{"formula": "HfZr2NbO8", "sg": "P-4m2", "xc": "optB88-vdW", "remark": "doubtful", "density of states within about 0.4 eV of the Fermi level [states/eV per atom]": 0.253}
{"formula": "Ti₄Se₃Te₅", "sg": "Pm", "xc": "DFT-LDA", "density of states within about 0.4 eV of the Fermi level [states/eV per atom]": 0.456}
{"formula": "Pt₃Cd₇", "sg": "Im3̄m", "xc": "r²SCAN", "density of states within about 0.4 eV of the Fermi level [states/eV per atom]": 0.367}
{"formula": "NbW3S4Se4", "sg": "Pm", "xc": "PBE+D3(BJ)", "remark": "doubtful", "density of states within about 0.4 eV of the Fermi level [states/eV per atom]": 0.246}
{"formula": "FePt3", "sg": "P4/mmm", "case": "+0.75% biaxial strain in the (001) plane", "xc": "LAK", "density of states within about 0.4 eV of the Fermi level [states/eV per atom]": 0.645, "largest spin moment on one atom [μB]": 3.627, "experiment": "unstrained FePt3 (Pm-3m): ordered moment 3.3 μB (for Fe)"}
{"formula": "cobalt aluminide (CoAl)", "sg": "R3̄m", "case": "AFM, alternating (0001) planes", "xc": "GGA-PBE", "density of states within about 0.4 eV of the Fermi level [states/eV per atom]": 0.873, "largest spin moment on one atom [μB]": 0.789, "energy relative to the ferromagnetic start [meV per Co atom]": -9.67}
{"formula": "Hf₂ZrTaSe₈", "sg": "P2/m", "case": "uniaxial [010] strain of +1%", "xc": "GGA-PBE", "remark": "doubtful", "density of states within about 0.4 eV of the Fermi level [states/eV per atom]": 0.268}
{"formula": "orthorhombic Tl-2201", "sg": "Cmce", "xc": "GGA-PBE", "density of states within about 0.4 eV of the Fermi level [states/eV per atom]": 0.133}